Hf1 Zn3 [P63/mmc, hexagonal]; r2SCAN; formation energy: -0.23 eV/atom
Fe2 P1 Sn1 [Pmmn, orthorhombic]; r2SCAN; mean Bader charge (Fe): 0.30 e; mean Bader charge (Sn): 0.12 e; mean Bader charge (P): -0.73 e
Au2 Ga1 In1 La1 [P4/nmm, tetragonal]; r2SCAN; plasma frequency: 4.69 eV; rms Fermi velocity: 5.80 ×10⁵ m/s; resistivity times mean free path: 13.8 ×10⁻¹⁶ Ω m²; lowest plasma frequency: 3.30 eV; highest plasma frequency: 5.25 eV; resistivity times mean free path along best axis: 11.3 ×10⁻¹⁶ Ω m²
Cu1 Te3 Y4 [Cmmm, orthorhombic]; r2SCAN+rVV10; plasma frequency: 2.64 eV; rms Fermi velocity: 3.13 ×10⁵ m/s; resistivity times mean free path: 25.7 ×10⁻¹⁶ Ω m²; lowest plasma frequency: 2.31 eV; highest plasma frequency: 2.83 eV; resistivity times mean free path along best axis: 21.9 ×10⁻¹⁶ Ω m²